Computed values

According to r2SCAN meta-GGA, monoclinic CdBeSe2 (space group Cm) has a one-dimensional rms displacement of Cd atoms at 0 K of 0.045 angstrom, a one-dimensional rms displacement of Be atoms at 0 K of 0.071 angstrom and a one-dimensional rms displacement of Se atoms at 0 K of 0.042 angstrom.
At the r2SCAN meta-GGA level, orthorhombic SrIrIn6 (space group Pmma) shows an EFG tensor eigenvalue Vzz for Ir of -5.19 ×10²¹ V/m² and a ηQ(Ir) of 0.69.
At the r2SCAN + SOC level, Zr2MnZn3 (space group R-3m) shows a magnetocrystalline anisotropy constant of 0.26 MJ/m³ and a magnetic anisotropy energy (MAE) of 0.16 meV per magnetic atom.
According to HSE06 + SOC, holes in CaLa2S2F4 (space group I4/mmm) has a maximum S²σ/τ at room temperature for abs(S) ≥ 100 μV/K of 7.6 ×10¹⁰ W/(m K² s).
According to HSE06 + SOC, holes in 4H-SnS2 (space group P6_3mc) has a Seebeck coefficient at 600 K and a carrier concentration of 1e+18 cm⁻³ of 815 uV/K, a Seebeck coefficient at 600 K and a carrier concentration of 1e+19 cm⁻³ of 616 uV/K, a Seebeck coefficient at 600 K and a carrier concentration of 1e+20 cm⁻³ of 418 uV/K and a Seebeck coefficient at 600 K and a carrier concentration of 1e+21 cm⁻³ of 226 uV/K.
At the r2SCAN meta-GGA level, cubic LaSc3Fe (space group Pm-3m) shows a mean spins by Hirshfeld partitioning (Fe) of 0.85 μB.
According to r2SCAN meta-GGA, monoclinic AgTeSeO6 (space group C2/c) has a NN Se–O separation of 1.84 angstrom, a NN Te–O separation of 1.92 angstrom and a NN Ag–O separation of 2.28 angstrom.
According to r2SCAN with HSE06 band edges, aluminum on the titanium site in monoclinic Al4TiO8 (space group C2/m) (Δμ at the growth limit of lowest defect ΔHf) (remark: further charges may be stable) has an E_f(q = 0, EF = E_VBM) of 1.08 eV.
According to r2SCAN + SOC, MnFe4IrSi2 (space group P-4m2) has an orbital magnetic moment of manganese with spins along c of 0.008 μB, an orbital magnetic moment of iridium with spins along c of -0.008 μB, a Mn orbital moment for magnetization along the a axis of 0.014 μB and an Ir orbital moment for magnetization along the a axis of -0.008 μB.
According to r2SCAN + SOC, FeBO3 (space group P63/mmc) has a Fe orbital moment for magnetization along the a axis of 0.013 μB and an orbital moment μL of Fe with magnetisation parallel to [120] of 0.014 μB.
At the r2SCAN + SOC level, rhombohedral ScFe3Co8Ga4 (space group R-3m) shows a magnetocrystalline anisotropy constant of -0.047 MJ/m³ and a magnetic anisotropy energy (MAE) of -0.0051 meV per magnetic atom.
According to r2SCAN meta-GGA, the 193Ir Mössbauer spectrum of Ca2La2Ir (space group P4/mmm) has a nuclear quadrupole splitting of Ir of -5.65 mm/s, an EFG tensor eigenvalue Vzz for Ir of -36.6 ×10²¹ V/m² and a ηQ(Ir) of 0.00.